{"compound": "Mo(110), with half a layer of O in threefold hollows (2×1)", "system": "C atom (in C9H21O3Ti; bonded to H, O and 2 C; one of 3 alike) of reacted Ti(OiPr)4 (split into C9H21O3Ti (on Mo and O) and C3H7O (on Mo)), coverage 0.55 per nm²", "method": "PBEsol ΔSCF on r2SCAN+rVV10 geometries", "remark": "its lab check passed, but had no case like this; other products may be lower", "binding energy of the C 1s photoemission line (zero at the Fermi level, calibrated using one measured line) [eV]": 286.05}
{"compound": "adsorbate-free Pt (111) facet", "system": "C atom (in CO; bonded to O, and to 3 Pt of the surface) of the adsorbed product of the step W(CO)6 → W(CO)5* + CO*, adsorbed at an areal density of 0.94/nm²", "method": "r2SCAN ΔSCF on r2SCAN+rVV10 geometries", "remark": "its lab check passed, but had no case like this; the program warned about the relaxation's electronic state; the product may have lower forms", "binding energy of the C 1s photoemission line (zero at the Fermi level, calibrated using one measured line) [eV]": 285.71}
{"compound": "bare, unpassivated (001) surface of the monoclinic polymorph of HfO2", "system": "C atom (bonded to 2 F and C) of intact adsorbed hexafluorobutadiene, adsorbed at an areal density of 0.95/nm²", "method": "HSE06 ΔSCF on r2SCAN+rVV10 geometries", "remark": "its lab check passed, but had no case like this; the surface is metastable, as it has a lower form; at best metastable, as a reacted form is lower; a bond of the surface opens", "C 1s core-level binding energy (CLBE, from the surface's pre-adsorption vacuum level, aligned to one measured peak) [eV]": 295.61}
{"compound": "bare TiO2 anatase (101) surface", "system": "C atom (bonded to 2 H and 2 C; one of 2 alike) of intact adsorbed BuSH, adsorbed at an areal density of 0.86/nm²", "method": "PBEsol ΔSCF on r2SCAN+rVV10 geometries", "remark": "its lab check passed, but had no case like this", "C 1s core-level binding energy (CLBE, from the surface's pre-adsorption vacuum level, aligned to one measured peak) [eV]": 290.19}